DFT results

Within optB88-vdW//rev-vdW-DF2, WCl5(g) + 5 HI(g) = W(s) + (5/2) I2(g) + 5 HCl(g) (remark: this method missed its lab check, putting depositions too far uphill) is found to have a ΔE_rxn (electronic) of 0.96 eV, a ΔG at 200 °C with each gas at 1 bar of 0.26 eV, a ΔG at 300 °C with each gas at 1 bar of 0.10 eV and a ΔG at 400 °C with each gas at 1 bar of -0.06 eV.
Within DFT-r2SCAN, the recoil ejection of Cl from the surface of NH2- and NH-bearing amorphous Si3N4 in reconstructed form, with HCl added at 3.4 per nm² (kick along the outward normal to the Cl atom, which has no covalent bonds to the surface and lies 1.36 Å below the highest atom, 1.16 nm² cell at 0 K) (remark: not checked against measurements; it's an ion on the surface but leaves neutral, so this includes moving an electron; a learned potential made the glass) is found to have an energy required to fully detach neutral Cl without re-optimisation of any atomic positions of 5.31 eV.
SiF4* → SiF3* + F* on the Si-terminated Mo5Si3(110) surface was studied in optB88-vdW//rev-vdW-DF2 (remark: the same calculation in rev-vdW-DF2 missed its lab check), where its activation energy from the adsorbed reactant equals 0.84 eV and its transition-state energy relative to the gas-phase reactant equals 0.54 eV.
A substitutional Sb impurity at the Pb site in clausthalite (PbSe) (chemical potentials referenced to the elemental phases) was studied in DFT-HSE06 (remark: not checked against measurements), where its ΔHf (EF = E_VBM + Eg/2) equals 0.96 eV, its most stable charge state with the Fermi level at midgap equals 1 e and its defect formation energy at the valence band maximum (q = +1) equals 0.60 eV.